Calculated properties

A surface Ru atom (bonded to 6 Al and 4 Ru, and to Cl and Mo of the adsorbate; 0.3 Å above the adsorbate-free surface's top heavy atom) beside reacted MoO2Cl2 (split into Cl2MoO (on Al and Ru) and O (on Al and Ru)) on clean RuAl(110) surface (coverage 1.00 per nm²) was studied in RPBE ΔSCF on r2SCAN+rVV10 geometries (remark: its lab check passed, but had no case like this; other products may be lower), where its ruthenium 3d5/2 core-electron binding energy shift (ΔCEBE) from the same level in the substrate equals 0.47 eV.
H at an interstitial site neighboring N at an interstitial site in 4H-SiC (space group P6_3mc) (4H polytype, charge +1, spin 1/2, about Cs symmetry, nucleus: C with 4 Si at 1.85 to 1.91 Å, 3.73 Å from the atom with the most spin, mean of 2 alike) was studied in PBEsol on HSE06 geometries, where its isotropic ¹³C hyperfine coupling constant equals 14.5 MHz, its ¹³C anisotropic hyperfine parameter b (A∥ = a + 2b) equals 5.32 MHz and its site spin magnetisation (Voronoi-cell integration) equals 0.050 electrons.
Within harmonic transition-state theory on r2SCAN+rVV10//rev-vdW-DF2, the reaction Mo((CH3)3CN)2* + O* → Mo(CH3C(CH2)(CH3)N)((CH3)3CN)* + OH* on Mo(111) (remark: the same calculation in rev-vdW-DF2 missed its lab check on barriers) is found to have a log₁₀(k1/s⁻¹), forward step, per site with θ = 1 for each adsorbed reactant, T = 200 °C of 3.4, a log₁₀(k1/s⁻¹), forward step, per site with θ = 1 for each adsorbed reactant, T = 300 °C of 5.0, a log₁₀(k1/s⁻¹), forward step, per site with θ = 1 for each adsorbed reactant, T = 400 °C of 6.2 and a log10 of the reverse reaction rate per site in s⁻¹ at unit coverages and 300 °C of 8.9.
Within r2SCAN+rVV10, an antipolar Pbca ZrO2 (100) slab in vacuum (12 cation layers) (indexed on a 10.1 × 5.3 × 5.1 Å cell, bare) (remark: not checked against measurements) is found to have a surface stress f along the 5.08 Å cell axis (f > 0 for tension) of -2.45 N/m, a surface stress component perpendicular to the 5.08 Å axis (positive in tension) of 0.55 N/m and an absolute off-diagonal component of the surface stress tensor, with one axis along the 5.08 Å cell edge of 0.00 N/m.